Calculated properties

* La3BiS6 in R-3: HSE06 computed band gap 3.07 eV